Within DFT-r2SCAN, Ba2Au3Ga4Si (space group P-4m2) is found to have a Ba-5d N(EF) per eV per Ba atom of 0.60, an Au-5d N(EF) per eV per Au atom of 0.11, a Ga-4s N(EF) per eV per Ga atom of 0.088, a Ga-4p N(EF) per eV per Ga atom of 0.55 and a Si-3p N(EF) per eV per Si atom of 0.43. Within r²SCAN+U, Mn8O13F3 (space group P1) is found to have a Mn-3d N(EF) per eV per Mn atom of 0.058, an O-2p N(EF) per eV per O atom of 0.033 and a F-2p N(EF) per eV per F atom of 0.016. Within DFT-r2SCAN, Zr2Ti3Nb2 (space group C2/m) is found to have a Zr-4d N(EF) per eV per Zr atom of 0.93, a Ti-3d N(EF) per eV per Ti atom of 1.17 and a Nb-4d N(EF) per eV per Nb atom of 0.99. Within DFT-r2SCAN, LaNiIn3 (space group Pnma) is found to have a La-5d N(EF) per eV per La atom of 0.69, a La-4f N(EF) per eV per La atom of 0.086, a Ni-3d N(EF) per eV per Ni atom of 0.48, an In-5s N(EF) per eV per In atom of 0.037 and an In-5p N(EF) per eV per In atom of 0.26. Ni3Sb2Se2 (space group C2/m) was studied in DFT-r2SCAN, where its Ni-3d N(EF) per eV per Ni atom equals 0.34, its Sb-5s N(EF) per eV per Sb atom equals 0.036, its Sb-5p N(EF) per eV per Sb atom equals 0.30 and its Se-4p N(EF) per eV per Se atom equals 0.21. Y4MgAg5 (space group P4/mmm) was studied in DFT-r2SCAN, where its Y-4d N(EF) per eV per Y atom equals 0.90 and its Ag-4d N(EF) per eV per Ag atom equals 0.057. Ca4Cu2Ga3 (space group C2/m) was studied in DFT-r2SCAN, where its Ca-3d N(EF) per eV per Ca atom equals 0.48, its Cu-3d N(EF) per eV per Cu atom equals 0.11, its Ga-4s N(EF) per eV per Ga atom equals 0.045 and its Ga-4p N(EF) per eV per Ga atom equals 0.50. Within DFT-r2SCAN, YMg2Co (space group Cmcm) is found to have an Y-4d N(EF) per eV per Y atom of 0.64 and a Co-3d N(EF) per eV per Co atom of 0.37. Zr4Co3 (space group C2/m) was studied in DFT-r2SCAN, where its Zr-4d N(EF) per eV per Zr atom equals 0.68 and its Co-3d N(EF) per eV per Co atom equals 0.44. Within DFT-r2SCAN, ScZr3Ni8 (space group R3m) is found to have a Sc-3d N(EF) per eV per Sc atom of 0.51, a Zr-4d N(EF) per eV per Zr atom of 0.77 and a Ni-3d N(EF) per eV per Ni atom of 0.54. UGe2 (space group Cmmm) was studied in DFT-r2SCAN, where its U-6d N(EF) per eV per U atom equals 0.28, its U-5f N(EF) per eV per U atom equals 0.94, its Ge-4s N(EF) per eV per Ge atom equals 0.018 and its Ge-4p N(EF) per eV per Ge atom equals 0.18. Ti5NiPd4 (space group P4/mmm) was studied in DFT-r2SCAN, where its Ti-3d N(EF) per eV per Ti atom equals 1.23, its Ni-3d N(EF) per eV per Ni atom equals 0.67 and its Pd-4d N(EF) per eV per Pd atom equals 0.23. Au2Sn2Bi (space group P4/mbm) was studied in DFT-r2SCAN, where its Au-5d N(EF) per eV per Au atom equals 0.090, its Sn-5s N(EF) per eV per Sn atom equals 0.092, its Sn-5p N(EF) per eV per Sn atom equals 0.48, its Bi-6s N(EF) per eV per Bi atom equals 0.032 and its Bi-6p N(EF) per eV per Bi atom equals 0.50. Within r²SCAN+U, CuMg14VO16 (space group Pmmm) is found to have a Cu-3d N(EF) per eV per Cu atom of 0.43, a V-3d N(EF) per eV per V atom of 0.88 and an O-2p N(EF) per eV per O atom of 0.017. Tl3RuO7 (space group Pbam) was studied in DFT-r2SCAN, where its Tl-6s N(EF) per eV per Tl atom equals 0.006, its Tl-6p N(EF) per eV per Tl atom equals 0.005, its Ru-4d N(EF) per eV per Ru atom equals 0.23 and its O-2p N(EF) per eV per O atom equals 0.070. Within DFT-r2SCAN, V2NiRh9 (space group P4/mmm) is found to have a V-3d N(EF) per eV per V atom of 0.85, a Ni-3d N(EF) per eV per Ni atom of 1.31 and a Rh-4d N(EF) per eV per Rh atom of 0.74. Within DFT-r2SCAN, CaYAuSn (space group F-43m) is found to have a Ca-3d N(EF) per eV per Ca atom of 0.26, an Y-4d N(EF) per eV per Y atom of 0.51, an Au-5d N(EF) per eV per Au atom of 0.028, a Sn-5s N(EF) per eV per Sn atom of 0.016 and a Sn-5p N(EF) per eV per Sn atom of 0.17. Within DFT-r2SCAN, Hf3Zr2In3 (space group Pmmm) is found to have a Hf-5d N(EF) per eV per Hf atom of 0.94, a Zr-4d N(EF) per eV per Zr atom of 0.99, an In-5s N(EF) per eV per In atom of 0.028 and an In-5p N(EF) per eV per In atom of 0.36. MgGaAl (space group Pnma) was studied in DFT-r2SCAN, where its Ga-4s N(EF) per eV per Ga atom equals 0.062, its Ga-4p N(EF) per eV per Ga atom equals 0.36 and its Al-3p N(EF) per eV per Al atom equals 0.20. Within DFT-r2SCAN, MgV4GaC2 (space group P-6m2) is found to have a V-3d N(EF) per eV per V atom of 0.90, a Ga-4s N(EF) per eV per Ga atom of 0.012, a Ga-4p N(EF) per eV per Ga atom of 0.14 and a C-2p N(EF) per eV per C atom of 0.044. Ag3GaAl4 (space group Pmn2_1) was studied in DFT-r2SCAN, where its Ag-4d N(EF) per eV per Ag atom equals 0.068, its Ga-4s N(EF) per eV per Ga atom equals 0.092, its Ga-4p N(EF) per eV per Ga atom equals 0.33 and its Al-3p N(EF) per eV per Al atom equals 0.32. Y6Au2Se3S (space group C2/m) was studied in DFT-r2SCAN, where its Y-4d N(EF) per eV per Y atom equals 0.69, its Au-5d N(EF) per eV per Au atom equals 0.089, its Se-4p N(EF) per eV per Se atom equals 0.085 and its S-3p N(EF) per eV per S atom equals 0.047. CaMg3Pd (space group Pnma) was studied in DFT-r2SCAN, where its Ca-3d N(EF) per eV per Ca atom equals 0.61 and its Pd-4d N(EF) per eV per Pd atom equals 0.11. Within DFT-r2SCAN, La3RhPd2InSn2 (space group Amm2) is found to have a La-5d N(EF) per eV per La atom of 0.75, a La-4f N(EF) per eV per La atom of 0.10, a Rh-4d N(EF) per eV per Rh atom of 0.57, a Pd-4d N(EF) per eV per Pd atom of 0.14, an In-5s N(EF) per eV per In atom of 0.023 and an In-5p N(EF) per eV per In atom of 0.78.